Task: estimate the rSCAN result for Ge3Sn3Si2 in Cm (remark: doubtful: it includes the strain energy of another functional's geometry).
Answer: formation energy from the elements 0.07 eV per atom

Task: estimate the PET-MAD-S 1.6+D3(BJ) (machine-learned potential) result for the GaTaO4(001) surface in C2/m (19.1 Å thick).
Answer: γ_surf 0.73 J m⁻²

Q: What does r2SCAN give for CaAg2GeS4 in I222?
A: The median photon energy hν for optical transitions is 5.727 eV.

Task: estimate the PET-OMat-S (machine-learned potential) result for TaNi5 in Cmmm.
Answer: Hill-averaged shear modulus G_H 90.61 GPa, E_VRH 237.0 GPa, Poisson's ratio from the Hill-averaged bulk and shear moduli 0.308, polycrystalline P-wave velocity 5.418 km/s, transverse sound velocity v_t of the polycrystalline aggregate 2.853 km/s and elastic Debye temperature θ_D 417.2 K

Task: estimate the vdW-DF result for a neutral Cd monovacancy (V_Cd) (site 1 of 2) in CdSnO2 in Pmm2 (24-atom cell, chemical potentials of the pure elements) (remark: doubtful: a label or description may not fit the structure that was computed).
Answer: E_f 3.02 eV

Q: What does AM05 give for a Fe-on-Co substitution (Fe_Co) in BaCo2F6 in P-31m (1/6 substitution)?
A: The net spin magnetisation per cell is 19 Bohr magnetons and the highest spin magnetic moment among all atomic sites is 3.846 Bohr magnetons.

Q: What does mTASK give for In2Ga2SSe3 in Pm?
A: The effective mass of electrons is 0.26 m0.

Task: estimate the HSE06 result for a Sb-on-Te substitution (Sb_Te) in Cu2ZnSiSe2Te2 in C2 (1/12 substitution).
Answer: calculated largest energy gap near the Fermi level 1.085 eV and calculated HOMO-LUMO gap 0.000 eV

Task: estimate the HSE06 result for the Y7Pt2Se2(010) surface in Imm2 (15.1 Å thick).
Answer: WF 3.59 eV

Q: What does r2SCAN give for Ga3Al5N4P4 in Pm?
A: The length of lattice vector a is 6.154 Å, the cell parameter along the b axis is 3.484 Å and the lattice constant c is 11.36 Å.

Q: What does HSE06 give for Y3PdCu2 in P4/mmm (remark: doubtful: it includes the strain energy of another functional's geometry)?
A: The formation energy from the elements is -0.50 eV per atom.

Q: What does PBEsol+D3(BJ) give for the trirutile MgBi2O6(001) surface (19.6 Å thick)?
A: The ionisation energy is 6.60 eV.

Q: What does HSE06 give for Cl substituting for Se (site 2 of 2) in Y5SbSe4 in C2/m (1 in 20)?
A: The density of states within about 0.4 eV of the Fermi energy is 0.428 states/eV per atom.

Task: estimate the PET-OMat-S (machine-learned potential) result for the Zr3MoAl2N2(11-20) surface in P3m1 (6.4 Å thick).
Answer: γ_surf 1.66 J m⁻²

Q: What does PBEsol give for a neutral As-on-Al antisite defect (As_Al) (site 1 of 3) in GaAl5As6 in P-4m2 (simulation box of 48 atoms)?
A: The calculated HOMO-LUMO gap is 0.000 eV.

Q: What does PBEsol give for the Ti2PtAl3(10-10) surface in P63/mmc (8.9 Å thick)?
A: The total magnetic moment per atom is 0.14 μ_B/atom.

Task: estimate the HSE06 result for a neutral B-on-Hg antisite defect (B_Hg) in HgB2SnO6 in R-3 (simulation box of 40 atoms).
Answer: calculated largest energy gap near the Fermi level 3.248 eV and calculated HOMO-LUMO gap 0.000 eV

Q: What does PBEsol give for the Ti3Pd3Ge2Si(10-10) surface in P-62m (17.0 Å thick)?
A: The γ_surf is 2.24 J m⁻².

Q: What does WC give for the Mg3Y3Rh2Zn(10-10) surface in P-62m (19.2 Å thick)?
A: The WF is 2.44 eV.

Q: What does vdW-DF3-opt2 give for the neutral As self-interstitial (As_i) in ZrPdAs in P31m (27-atom cell, chemical potentials of the pure elements) (remark: doubtful: it includes the strain energy of another functional's geometry)?
A: The E_f is 3.06 eV.

Q: What does mBEEF give for the KAgF5(100) surface in C2/m (8.5 Å thick) (remark: doubtful: it includes the strain energy of another functional's geometry)?
A: The γ_surf is 0.16 J m⁻².

Q: What does HSE06 give for ScPd14Zn in P4/mmm?
A: The density of states within about 0.4 eV of the Fermi energy is 0.723 states/eV per atom.

Q: What does rVV10 give for a Si-on-C substitution (Si_C) in ZnC in P-3m1 (1/18 substitution)?
A: The density of states within about 0.4 eV of the Fermi energy is 0.160 states/eV per atom.

Q: What does vdW-DF-C09 give for Y2RuNiGa4 in Amm2?
A: The density of states within about 0.4 eV of the Fermi energy is 0.609 states/eV per atom.

Q: What does PBEsol give for the (101) surface of MoIr2 in I41/amd (7.6 Å film)?
A: The density of states within about 0.2 eV of the Fermi energy is 1.083 states/eV per atom.

Task: estimate the PBEsol result for the Hg2Zn3Se3Te2(11-20) surface in R3m (6.3 Å thick).
Answer: γ_surf 0.25 J m⁻²

Q: What does r²SCAN+rVV10 give for an I-on-Br substitution (I_Br) (site 1 of 4) in MoBr3 in Pmmn (1/24 substitution)?
A: The net spin magnetisation per cell is 0.000 Bohr magnetons and the highest spin magnetic moment among all atomic sites is 2.050 Bohr magnetons.

Q: What does LDA give for the TlInSe(100) surface in C2/m (10.8 Å thick) (remark: doubtful: it includes the strain energy of another functional's geometry)?
A: The γ_surf is 0.36 J m⁻².

Q: What does r²SCAN+SOC give for Ti6ZnBi in P-6m2 (remark: doubtful: the average over energy may be far from the value at the Fermi level itself, and can even change the other way)?
A: The density of states within about 0.4 eV of the Fermi energy is 1.096 states/eV per atom.

Q: What does HSE06+D3 give for a two-dimensional structure of CdCl2-type NiO2 (2-layer)?
A: The calculated band-gap energy is 2.92 eV.

Q: What does PBEsol give for Au4Ag3 in Immm?
A: The elastic Debye temperature θ_D is 191.1 K.

Task: estimate the PBEsol result for a Ni-on-Fe substitution (Ni_Fe) (next to 2 Fe and 10 Pt) in Fe3Pt5 in P2/m (1/12 substitution).
Answer: density of states within about 0.4 eV of the Fermi energy 0.928 states/eV per atom, electron spin polarization in an energy window around E_F 2.95 %, net spin magnetisation per cell 2.442 Bohr magnetons and highest spin magnetic moment among all atomic sites 3.141 Bohr magnetons